Density, by material and method

### GdCl3 (Cmcm)
| source | value | notes |
|---|---|---|
| DFT (r2SCAN) | 4.31 g/cm³ | calculated |
| r2SCAN+rVV10 | 4.56 g/cm³ | calculated |
| experiment | 4.515 g/cm³ | orthorhombic, 298 K, X-ray density |

### La3AgSnSe7 (P63)
| source | value | notes |
|---|---|---|
| r2SCAN+rVV10 | 6.24 g/cm³ | calculated |
| hybrid DFT (HSE06) | 6.17 g/cm³ | calculated |
| experiment | 6.29 g/cm³ | hexagonal, single crystal, X-ray density |

### Y2SiO4(CO3) (P-1)
| source | value | notes |
|---|---|---|
| DFT (r2SCAN) | 4.36 g/cm³ | calculated |
| experiment | 4.47 g/cm³ | iimoriite |

### corundum-type Rh2O3
| source | value | notes |
|---|---|---|
| PBE0 | 8.09 g/cm³ | calculated |
| hybrid DFT (HSE06) | 8.1 g/cm³ | calculated |
| DFT-PBE | 7.738 g/cm³ | calculated |
| experiment | 8.2 g/cm³ | rhombohedral |
| experiment | 8.09 g/cm³ | corundum type |

### U5Sb4 (P63/mcm)
| source | value | notes |
|---|---|---|
| r2SCAN+rVV10 | 11.31 g/cm³ | calculated |
| experiment | 12.14 g/cm³ | hexagonal |

### Rb2MoO4 (C2/m)
| source | value | notes |
|---|---|---|
| DFT (r2SCAN) | 3.88 g/cm³ | calculated |
| DFT-PBEsol | 3.954 g/cm³ | calculated |
| DFT-PBE | 3.67 g/cm³ | calculated |
| experiment | 3.877 g/cm³ | I, monoclinic, X-ray powder diffraction |
| experiment | 3.85 g/cm³ | - |

### HgBr2 (Cmc21)
| source | value | notes |
|---|---|---|
| optB86b-vdW | 6.26 g/cm³ | calculated |
| rev-vdW-DF2 | 6.18 g/cm³ | calculated |
| r2SCAN+D3(BJ) | 6.189 g/cm³ | calculated |
| experiment | 6.109 g/cm³ | rhombic, 298 K |
| experiment | 6.05 g/cm³ | rhombic |

### Cu4Sn7S16 (R-3m)
| source | value | notes |
|---|---|---|
| r2SCAN+rVV10 | 4.67 g/cm³ | calculated |
| experiment | 4.697 g/cm³ | trigonal, single crystal, calculated from X-ray cell |

### Pb2O3 (P21/c)
| source | value | notes |
|---|---|---|
| hybrid DFT (HSE06) | 9.84 g/cm³ | calculated |
| DFT (r2SCAN) | 9.82 g/cm³ | calculated |
| DFT-PBE | 9.425 g/cm³ | calculated |
| experiment | 10.05 g/cm³ | monoclinic |
| experiment | 9.95 g/cm³ | monoclinic |

### RhBe (Pm-3m)
| source | value | notes |
|---|---|---|
| DFT-PBEsol | 8.902 g/cm³ | calculated |
| DFT-PBE | 8.65 g/cm³ | calculated |
| DFT (r2SCAN) | 8.8 g/cm³ | calculated |
| experiment | 9.036 g/cm³ | X-ray density |

### Nb2C (P-3m1)
| source | value | notes |
|---|---|---|
| DFT-PBEsol | 7.93 g/cm³ | calculated |
| DFT (r2SCAN) | 7.754 g/cm³ | calculated |
| rev-vdW-DF2 | 7.81 g/cm³ | calculated |
| experiment | 7.85 g/cm³ | Mo2C type, x-ray |
| experiment | 7.86 g/cm³ | Mo2C type, pycnometer |

### rock-salt CrN
| source | value | notes |
|---|---|---|
| hybrid DFT (HSE06) | 6.17 g/cm³ | calculated |
| DFT (r2SCAN) | 6.17 g/cm³ | calculated |
| r2SCAN+rVV10 | 6.21 g/cm³ | calculated |
| experiment | 6.14 g/cm³ | cubic, theoretical |